DFT results

## ScTiCo$_{2}$, thin film exposing the (110) face, around 8 angstroms thick, outermost scandium swapped out for magnesium
HSE06 results
mean density of states in a window of roughly ±0.2 eV centred on E$_{F}$: 0.562 states/eV per atom

## Mg$_{4}$IrRhGe$_{2}$ [P-6m2]
PBEsol results
mean density of states in a window of roughly ±0.2 eV centred on E$_{F}$: 0.293 states/eV per atom
shear modulus (VRH average): 59.87 GPa
VRH Young's modulus: 150.6 GPa
elastic stiffness constant C$_{11}$: 222.7 GPa
elastic stiffness constant C$_{12}$: 109.5 GPa
elastic stiffness constant C$_{13}$: 45.01 GPa

## Ta$_{2}$Cr [I4/mmm], (001) facet, thickness t = 19.3 Å
LDA results
mean density of states in a window of roughly ±0.2 eV centred on E$_{F}$: 0.991 states/eV per atom

## Hf$_{3}$Si [I-4], (110) facet, thickness t = 7.6 Å
rVV10 results
mean density of states in a window of roughly ±0.2 eV centred on E$_{F}$: 1.061 states/eV per atom

## Y5PtTe4 [I4/mmm], (110) surface, 11.9 Å film
PBEsol results
mean density of states in a window of roughly ±0.2 eV centred on E$_{F}$: 0.629 states/eV per atom

## thorium monoantimonide, thin film exposing the (110) face, ~11 Å thick
PBEsol results
mean density of states in a window of roughly ±0.2 eV centred on E$_{F}$: 0.900 states/eV per atom

## ordered Ba$_{0.5}$Ca$_{0.5}$ZnGe [P-3m1]
SOGGA results
mean density of states in a window of roughly ±0.2 eV centred on E$_{F}$: 0.203 states/eV per atom

## ordered Sr$_{0.375}$Ca$_{0.625}$ [R-3m]
r2SCAN results
mean density of states in a window of roughly ±0.2 eV centred on E$_{F}$: 1.140 states/eV per atom

## MgPtSn [P-62m]
LDA results
mean density of states in a window of roughly ±0.2 eV centred on E$_{F}$: 0.319 states/eV per atom

## NiFe$_{2}$Se$_{4}$ [C2/m]
r2SCAN results
remark: doubtful
mean density of states in a window of roughly ±0.2 eV centred on E$_{F}$: 0.633 states/eV per atom
spin polarization P close to the Fermi level: 0.99 %
maximum spin magnetic moment on a single atom: 3.010 Bohr magnetons

## Nb2Te [P4/nmm]
r²SCAN+D3(BJ)-ATM results
mean density of states in a window of roughly ±0.2 eV centred on E$_{F}$: 0.699 states/eV per atom

## MgRhZn [I4/mmm], (001) surface, 20.4 Å film
PBEsol results
remark: doubtful
mean density of states in a window of roughly ±0.2 eV centred on E$_{F}$: 0.440 states/eV per atom